Q: What does r²SCAN give for AuTmS2 (space group R-3m)?
A: The energy of formation is -1.51 eV per atom.

Task: estimate the r²SCAN result for Zr5Bi2O13 (space group P21/c).
Answer: bulk modulus 114 GPa

Task: estimate the r²SCAN result for Nb12KC8Se8 (space group P63/mmc).
Answer: energy of formation -0.83 eV per atom

Task: estimate the r2SCAN+rVV10 result for Ca6Ga2As2Se5 (space group P63/mmc).
Answer: bulk modulus 57 GPa

Task: estimate the r2SCAN+U result for V4SrO8 (space group C2/m).
Answer: shear modulus 40 GPa and Young's modulus 104 GPa

Q: What does QSGW give for BeCHF2 (space group P-3m1)?
A: The calculated band gap is 7.32 eV.

Q: What does HSE give for AlK2ICl4 (space group Pbcm)?
A: The calculated band gap is 4.25 eV.

Q: What does r2SCAN+rVV10 give for Cu3FeS4 (space group I-42m)?
A: The energy of formation is -0.40 eV per atom.